At the ensemble Monte Carlo (on r2SCAN's valleys corrected by HSE06) level, MgHgO2 [R-3m] (bands: hse06, direction: slowest, kelvin: 600, field: 100, length: 50) (remark: with imaginary phonons left out) shows a maximum drift velocity of electrons at 600 K, in the slowest direction of 0.79 10⁷ cm/s, a field at which electrons reach 90% of their maximum velocity at 600 K, in the slowest direction of 590 kV/cm, a drift velocity of electrons at 100 kV/cm and 600 K, in the slowest direction of 0.17 10⁷ cm/s, a mean energy of electrons at 100 kV/cm and 600 K, in the slowest direction of 0.084 eV, a mean velocity of electrons over their first 50 nm at 100 kV/cm and 600 K, in the slowest direction of 0.17 10⁷ cm/s and an electron mobility along the field by Monte Carlo at 600 K, in the slowest direction of 19 cm²/(V s).